single-layer MoS2 sheet with 0.7 sulfur atoms removed per square nanometer and 2 O put in place of each, 1.40 nm² surface cell
functional: r2SCAN+rVV10
shift of the vacuum level from the unmodified surface, relative to the potential deep in the slab: 0.35 eV

Si(100)-(2×1):H,OH (one OH and one H per dimer, every OH on the same side of the row) after substituting F for 3.4 OH per nm², 1.18 nm² surface cell
functional: HSE06//r2SCAN+rVV10
remark: r2SCAN+rVV10 missed its lab check on level shifts
shift of the vacuum level from the unmodified surface, relative to the potential deep in the slab: 1.06 eV

initially bare bixbyite In2O3(111), after adsorbing 5.1 HF per nm², 1.78 nm² cell
functional: HSE06//r2SCAN+rVV10
remark: a rebuilt layer, which a real surface needn't reach
shift of the vacuum level from the unmodified surface, relative to the potential deep in the slab: 0.16 eV

Ge(100) slab with Cl surface coverage of 6.3 atoms per square nanometre, built from the bare p(2×2) surface with buckled dimers, 1.28 nm² surface cell
functional: r2SCAN+rVV10
remark: this method missed its lab check on level shifts
shift of the vacuum level from the unmodified surface, relative to the potential deep in the slab: 1.38 eV